First-principles data

r2SCAN+rVV10 gives monoclinic F₅GeSe₂ (C2/m, no. 12) an imaginary dielectric function ε2 (interband only) at 3 eV of 1.2 and an imaginary dielectric function ε2 (interband only) at 5 eV of 3.8.

r2SCAN meta-GGA gives tetragonal AgF₅Li (I4̄, no. 82) an imaginary dielectric function ε2 (interband only) at 3 eV of 1.7 and an imaginary dielectric function ε2 (interband only) at 5 eV of 1.8.

r2SCAN meta-GGA gives orthorhombic LaNi₅P₂ (Immm, no. 71) an imaginary dielectric function ε2 (interband only) at 0.5 eV of 72, an imaginary dielectric function ε2 (interband only) at 0.75 eV of 41, an imaginary dielectric function ε2 (interband only) at 1 eV of 31, an imaginary dielectric function ε2 (interband only) at 1.25 eV of 25, an imaginary dielectric function ε2 (interband only) at 1.5 eV of 20 and an imaginary dielectric function ε2 (interband only) at 2 eV of 14.

r2SCAN meta-GGA predicts that Y5NiRh4 (P4/mmm) has an imaginary dielectric function ε2 (interband only) at 3 eV of 10 and an imaginary dielectric function ε2 (interband only) at 5 eV of 8.8.

r2SCAN meta-GGA gives tetragonal Ca₂CuP₃Pt₄ (P4̄m2, no. 115) an imaginary dielectric function ε2 (interband only) at 0.5 eV of 38, an imaginary dielectric function ε2 (interband only) at 0.75 eV of 19, an imaginary dielectric function ε2 (interband only) at 1 eV of 17, an imaginary dielectric function ε2 (interband only) at 1.25 eV of 20, an imaginary dielectric function ε2 (interband only) at 1.5 eV of 18 and an imaginary dielectric function ε2 (interband only) at 2 eV of 14.

r2SCAN meta-GGA gives tetragonal CCrRu₂Sc (P4/mmm, no. 123) an imaginary dielectric function ε2 (interband only) at 0.5 eV of 18, an imaginary dielectric function ε2 (interband only) at 0.75 eV of 15, an imaginary dielectric function ε2 (interband only) at 1 eV of 20, an imaginary dielectric function ε2 (interband only) at 1.25 eV of 20, an imaginary dielectric function ε2 (interband only) at 1.5 eV of 38 and an imaginary dielectric function ε2 (interband only) at 2 eV of 25.

r2SCAN meta-GGA predicts that NbFe4Ni (F-43m) has an imaginary dielectric function ε2 (interband only) at 3 eV of 16 and an imaginary dielectric function ε2 (interband only) at 5 eV of 9.0.

r2SCAN meta-GGA predicts that orthorhombic Al₂GaIr₂NiTi₃ (Amm2, no. 38) has an imaginary dielectric function ε2 (interband only) at 3 eV of 18 and an imaginary dielectric function ε2 (interband only) at 5 eV of 11.

r2SCAN meta-GGA gives hexagonal MgYZn₂ (P6₃/mmc, no. 194) an imaginary dielectric function ε2 (interband only) at 3 eV of 15 and an imaginary dielectric function ε2 (interband only) at 5 eV of 4.9.

r2SCAN meta-GGA predicts that RuZn4 (I4/m) has an imaginary dielectric function ε2 (interband only) at 0.5 eV of 18, an imaginary dielectric function ε2 (interband only) at 0.75 eV of 21, an imaginary dielectric function ε2 (interband only) at 1 eV of 35, an imaginary dielectric function ε2 (interband only) at 1.25 eV of 41, an imaginary dielectric function ε2 (interband only) at 1.5 eV of 32 and an imaginary dielectric function ε2 (interband only) at 2 eV of 21.

r2SCAN+rVV10 predicts that La5Y3P8 (R-3m) has an imaginary dielectric function ε2 (interband only) at 3 eV of 8.5 and an imaginary dielectric function ε2 (interband only) at 5 eV of 8.7.

r2SCAN meta-GGA gives orthorhombic Ge₃La₂Zn₅ (Ibam, no. 72) an imaginary dielectric function ε2 (interband only) at 3 eV of 19 and an imaginary dielectric function ε2 (interband only) at 5 eV of 7.5.

r2SCAN meta-GGA predicts that trigonal Al₂BaCaGa₂ (P3̄m1, no. 164) has an imaginary dielectric function ε2 (interband only) at 0.5 eV of 42, an imaginary dielectric function ε2 (interband only) at 0.75 eV of 20, an imaginary dielectric function ε2 (interband only) at 1 eV of 17, an imaginary dielectric function ε2 (interband only) at 1.25 eV of 21, an imaginary dielectric function ε2 (interband only) at 1.5 eV of 20 and an imaginary dielectric function ε2 (interband only) at 2 eV of 11.

r2SCAN meta-GGA gives Y4Ni3Ga16 (P4/mmm) an imaginary dielectric function ε2 (interband only) at 0.5 eV of 59, an imaginary dielectric function ε2 (interband only) at 0.75 eV of 51, an imaginary dielectric function ε2 (interband only) at 1 eV of 47, an imaginary dielectric function ε2 (interband only) at 1.25 eV of 41, an imaginary dielectric function ε2 (interband only) at 1.5 eV of 37 and an imaginary dielectric function ε2 (interband only) at 2 eV of 31.

r2SCAN meta-GGA gives tetragonal InMg₂Zn (P4/mmm, no. 123) an imaginary dielectric function ε2 (interband only) at 3 eV of 6.2 and an imaginary dielectric function ε2 (interband only) at 5 eV of 1.4.

r2SCAN meta-GGA predicts that orthorhombic CuHfPtRh (Pmmm, no. 47) has an imaginary dielectric function ε2 (interband only) at 3 eV of 24 and an imaginary dielectric function ε2 (interband only) at 5 eV of 10.